First-principles data

Calculations on cubic PbNiCoCd [F-43m] (keeping the CdRhNiPb lattice) with r²SCAN yield a mean NN distance of 2.785 Å and an average Co-site bond length (8 nearest neighbors) of 2.785 Å.

With GGA-PBEsol, we obtain for tetragonal AuRb2H5 [I4mm] (under biaxial strain of +3.6% in the (001) plane) a lowest optical phonon frequency at Γ (imaginary shown as negative) of 57.63 1/cm.